Cu2ZnHfTe4 [I-4], (110) surface by DFT-r2SCAN => surface energy γ 0.39 J/m^2
TlAg4Zn8Al3Te16 [P-4m2, No. 115] by HSEsol => heat of formation -0.48 eV/atom
CaTa8O18F6 [Pmmm, No. 47] by a learned potential, on slabs that it relaxed and DFT didn't => ⟨γ⟩_Wulff (MLIP-relaxed slabs, not DFT-relaxed) 0.76 J/m^2, Wulff area fraction of the main facet family from slabs relaxed with a machine-learning potential but not with DFT 41 %, flatness of the equilibrium crystal shape from slabs relaxed with a machine-learning potential rather than DFT 1.09, equilibrium morphology elongation (slabs optimised with an ML potential, not with DFT) 2.16, sphericity Ψ of the Wulff construction from slabs optimized with a machine-learned interatomic potential and not with DFT 0.78
LuCoSi [Pnma, No. 62], (101)-oriented surface by DFT-r2SCAN (remark: on (101), next to Co, Lu and Si) => r2SCAN E_act for N2_ads dissociation 0.84 eV, r2SCAN saddle-point energy for N2 dissociation -0.73 eV, E_ads(dissociated N2, adjacent fragments, r2SCAN) -1.71 eV
CuInGeS4 [I-4, No. 82] by r²SCAN+rVV10 => bulk modulus B_0 50 GPa
copper(II) metaborate [P2_1/c, No. 14] by DFT-r2SCAN => mass per unit volume 3.46 g/cc, cohesive energy 5.91 eV/atom [experiment: CuB2O4 (tetragonal, I-42d): density = 3.859 g/cm³]
NaSiO(OH)3 [R-3, No. 148] by r²SCAN+rVV10 => heat of formation -1.91 eV/atom
InAl3Te6 [P32] by r²SCAN+rVV10 => E_compound − E_competing phases 0 meV/atom